DFT results

Within PBEsol, harmonic, KBaAlF6 [F-43m, #216] is found to have a lowest optical phonon at Γ (negative if imaginary) by PBEsol of 35 cm⁻¹, a highest phonon at Γ without the LO shift by PBEsol of 600 cm⁻¹, a lowest phonon among the waves that double the cell (negative if imaginary) by PBEsol of 56 cm⁻¹, a most imaginary phonon (negative, or 0 if there is none) by PBEsol of 0 cm⁻¹, a top of the phonon spectrum by PBEsol of 659 cm⁻¹ and a mean phonon frequency by PBEsol of 263 cm⁻¹.

Within r2SCAN+rVV10, sodium tin bromide (NaSnBr3) [R3c, #161] is found to have a largest coupling of a longitudinal thickness vibration of 43.2 % and a largest longitudinal piezoelectric stress coefficient of 1.60 C/m².